DFT results

Task: estimate the r²SCAN+rVV10 result for Pbca HfO₂(011) covered by P6₃/mmc AgCoO₂(0001).
Answer: work of separation 1.16 J/m², shortest distance across 2.09 Å and interface dipole 1.21 eV